When scheelite-type MoCaO4 [#88] is calculated with r²SCAN, the C44 is 37.72 GPa, the νH is 0.291, the vL (polycrystal) is 5.735 km/s, the S-wave velocity of the polycrystalline material is 3.112 km/s and the elastic Debye temperature θD is 439.4 K. In the lab, MoCaO4 (I41/a) shows a C44 of 36.9 GPa (single crystal, 293 K), a Poisson's ratio of 0.291 (293 K, Hill average from single-crystal elastic constants), a longitudinal speed of sound of 5.601 km/s (tetragonal, single crystal, 298 K, Hill average of single-crystal constants, adiabatic, ultrasonic pulse), a transverse speed of sound of 3.06 km/s (293 K, Hill average from single-crystal elastic constants) and a Debye temperature of 432.8 K (298 K, from elastic constants, Hill average from single-crystal elastic constants, ultrasonic pulse).

When InAlO3 [R3m] is calculated with PBEsol, the ε(0) is 10.2.